{"formula": "SnReS₃Se", "sg": "C2/m", "xc": "r2SCAN+D3(BJ)", "mean distance from Re to its 6 nearest neighbours [Å]": 2.433}
{"formula": "Re₃S₃Se₂Te", "sg": "Cm", "xc": "r2SCAN+rVV10", "mean distance from Re to its 6 nearest neighbours [Å]": 2.495}